Si-doped layered hexagonal AlN with charge-compensating cation vacancies (Si on 12.5%, vacancies on 4.17% of cation sites), layers held flat, zero pressure, one Al40Si6N48 SQS
functional: HSE06 on r2SCAN+rVV10 geometries
remark: not checked against measurements
ΔE_VBM with respect to the wurtzite phase (aligned at anion sites): -0.13 eV
lowest unoccupied level relative to that of the wurtzite phase, aligned at the anions: 0.20 eV

zinc blende Al0.75Sc0.25N with Lu on 8.33% of the cation sites, stress-free, one quasi-random Al32Sc12Lu4N48 cell
functional: HSE06 on r2SCAN+rVV10 geometries
remark: not checked against measurements
ΔE_VBM with respect to the wurtzite phase (aligned at anion sites): -0.08 eV
lowest unoccupied level relative to that of the wurtzite phase, aligned at the anions: -0.81 eV

sphalerite-type AlN with Zn and Ti occupying 12.5% and 12.5% of the cation sublattice, respectively, zero pressure, one Al36Zn6Ti6N48 SQS
functional: HSE06 on r2SCAN+rVV10 geometries
remark: not checked against measurements
ΔE_VBM with respect to the wurtzite phase (aligned at anion sites): -0.27 eV
lowest unoccupied level relative to that of the wurtzite phase, aligned at the anions: 0.17 eV

zinc-blende GaN doped with 6.25% Be on the cation sublattice and compensated by 2.08% vacancies on the N sublattice, zero pressure, one Ga45Be3N47 SQS
functional: HSE06 on r2SCAN+rVV10 geometries
remark: not checked against measurements
ΔE_VBM with respect to the wurtzite phase (aligned at anion sites): -0.01 eV
lowest unoccupied level relative to that of the wurtzite phase, aligned at the anions: 0.17 eV